Calculated properties

[r2SCAN+U+rVV10] K2 O9 Se2 V1 (Cc): elastic shear modulus = 16 GPa, Young's modulus = 41 GPa
[DFT-r2SCAN] intermetallic Mn2CoPd (Fm-3m): elastic shear modulus = 74 GPa, Young's modulus = 192 GPa
[DFT-r2SCAN] Mn2NiAl3 (P-3m1): elastic shear modulus = 67 GPa, Young's modulus = 171 GPa
[DFT-r2SCAN] Ba1 Fe2 O6 Te1 (Cmc2_1): elastic shear modulus = 48 GPa, Young's modulus = 123 GPa
[DFT (LDA)] LiPtSb (P63/mmc): elastic shear modulus = 25 GPa, Young's modulus = 69 GPa
[DFT-r2SCAN] Al3 Cu2 Ni8 Ta2 Zn5 (R-3m): elastic shear modulus = 45 GPa, Young's modulus = 124 GPa
[r2SCAN+rVV10] ordered GeSe0.75S0.25 (P-1): elastic shear modulus = 21 GPa, Young's modulus = 51 GPa
[DFT-r2SCAN] Al3 H1 O5 (Cc): elastic shear modulus = 149 GPa, Young's modulus = 361 GPa
[DFT-r2SCAN] SrCO3 (P-62m): elastic shear modulus = 45 GPa, Young's modulus = 113 GPa [experiment: SrCO3 (strontianite (aragonite type), Pnma): shear modulus = 32 GPa (single crystal, 298 K, aggregate from single-crystal stiffnesses, Brillouin spectroscopy)]
[r2SCAN+rVV10] F2 Pb4 S3 (R-3m): elastic shear modulus = 27 GPa, Young's modulus = 71 GPa
[DFT-r2SCAN] beta-cristobalite aluminium phosphate (F-43m): elastic shear modulus = 41 GPa, Young's modulus = 110 GPa [experiment: AlPO4 (berlinite, P3121): shear modulus = 33 GPa (298 K, isotropic average, constant electric field)]
[r2SCAN+U] bismuth chromite (C2/c): elastic shear modulus = 83 GPa, Young's modulus = 208 GPa
[DFT-r2SCAN] zirconium manganese silicide (Zr4MnSi) (P4/mcc): elastic shear modulus = 44 GPa, Young's modulus = 115 GPa
[r2SCAN+U] barium molybdenum oxide (Ba2MoO4) (Immm): elastic shear modulus = 60 GPa, Young's modulus = 154 GPa
[DFT-r2SCAN] MgNiH2 (P4/mmm): elastic shear modulus = 56 GPa, Young's modulus = 143 GPa
[DFT-r2SCAN] ruthenium chromium silicide (Ru2CrSi) (Fm-3m): elastic shear modulus = 166 GPa, Young's modulus = 414 GPa
[r2SCAN+rVV10] mercury zinc telluride (Hg2ZnTe3) (Cc): elastic shear modulus = 17 GPa, Young's modulus = 44 GPa
[DFT-r2SCAN] Cr6Co3NiSi2C2 (Pmm2): elastic shear modulus = 90 GPa, Young's modulus = 227 GPa
[DFT-r2SCAN] scandium titanium nitride (Sc9Ti13N26) (C2/m): elastic shear modulus = 152 GPa, Young's modulus = 367 GPa
[DFT-r2SCAN] As2 Ga3 Ge1 Ni6 (Pmn2_1): elastic shear modulus = 62.5 GPa, Young's modulus = 164 GPa
[r2SCAN+U] Ca3TiO4 (P-1): elastic shear modulus = 79 GPa, Young's modulus = 197 GPa
[DFT-r2SCAN] intermetallic MoAl12 (Im-3): elastic shear modulus = 65.4 GPa, Young's modulus = 160 GPa
[r2SCAN+rVV10] ordered SnSe0.25S0.75 (R3): elastic shear modulus = 10 GPa, Young's modulus = 26 GPa
[r2SCAN+U] lammerite (copper arsenate): elastic shear modulus = 51 GPa, Young's modulus = 133 GPa
[DFT-r2SCAN] Mn3FeIr2 (Imma): elastic shear modulus = 104 GPa, Young's modulus = 260 GPa
[DFT-r2SCAN] N4 O1 Ti4 (I4/m): elastic shear modulus = 169 GPa, Young's modulus = 415 GPa
[r2SCAN+U] calcium copper technetium oxide (CaCu3Tc4O12) (Im-3): elastic shear modulus = 98 GPa, Young's modulus = 258 GPa
[r2SCAN+rVV10] W9Se13S17 (P1): elastic shear modulus = 17 GPa, Young's modulus = 44 GPa
[DFT-r2SCAN] sodium strontium nickel oxide (NaSr6Ni3O12) (R32): elastic shear modulus = 64 GPa, Young's modulus = 162 GPa
[r2SCAN+U] magnesium manganese oxide (MgMn3O4) (P-43m): elastic shear modulus = 33 GPa, Young's modulus = 90 GPa
[DFT-r2SCAN] intermetallic TaAu2 (I4/mmm): elastic shear modulus = 51 GPa, Young's modulus = 139 GPa
[DFT-r2SCAN] calcium platinum arsenide (Ca3PtAs2) (Pnma): elastic shear modulus = 32 GPa, Young's modulus = 80 GPa